Calculated properties

Calculations on a neutral Sr vacancy defect (9-fold site) in tetragonal intermetallic Sr8PtBi5 (I-4) (28-atom simulation cell) with HISS yield a density of electronic states g(E) within roughly 0.4 eV on either side of the Fermi level of 0.116 states/eV per atom.